Calculated properties

- PdAu (C2/m), neutral H interstitial, 36-atom cell: r2SCAN+SOC (remark: doubtful: the average over energy may be far from the value at the Fermi level itself, and can even change the other way) mean density of states in a window of roughly ±0.4 eV centred on EF 0.724 states/eV per atom
- S4Se2Sn3 (R3), freestanding sheet, 2L: rVV10 (remark: doubtful) E_vac − E_VBM 6.29 eV
- stannite Cu2ZnGeSe4 (I-42m), Pd substituting for Cu, 1 in 8: vdW-DF2 (remark: doubtful: it includes the strain energy of another functional's geometry) substitutional energy 0.63 eV
- Ge3IrSr (I4mm): DFT (LDA) mean density of states in a window of roughly ±0.2 eV centred on EF 0.344 states/eV per atom
- sodium copper trifluoride(001) slab (Pnma), film 5.4 angstroms in thickness: PBEsol+U (remark: doubtful: the run may have ended in a false, metastable or unconverged electronic or spin state) net magnetization 0.00 Bohr magnetons per atom
- CCr2LaSi2 (P4/mmm), neutral O interstitial (O_i), relative to the pure elements, supercell of 24 atoms: DFT-PBEsol E_f -1.73 eV
- Pb2SrTe3(11-20) slab (P-3m1), film 11.5 angstroms in thickness: DFT-PBEsol E_vac − E_VBM 4.39 eV
- TiNbWAl (F-43m), neutral W-on-Ti antisite, 32-atom cell, from the pure elements: DFT-HSE06 (remark: doubtful: it includes the strain energy of another functional's geometry) E_f 1.60 eV
- I5Na4Tl (Immm): DFT-PBEsol orientationally averaged effective hole mass (harmonic average) 0.592 m₀, GH 8.26 GPa, Young's modulus E in the Hill approximation 21.32 GPa, isotropic Poisson ratio (VRH) 0.291, vL (polycrystal) 2.509 km/s
- I (C2), neutral I vacancy (site 3 of 4), 24-atom cell: rVV10 net spin magnetisation per cell 0.981 Bohr magnetons, maximum spin magnetic moment on a single atom 0.111 Bohr magnetons
- AsPdRh(10-10) slab (P-62m), film 22.3 angstroms in thickness: DFT-r2SCAN γ_surf 1.47 J/m^2
- BInN2 (I-42d), C on the N site (C_N), 1 out of 16: DFT-PBEsol net spin magnetisation per cell 1 Bohr magnetons, maximum spin magnetic moment on a single atom 0.160 Bohr magnetons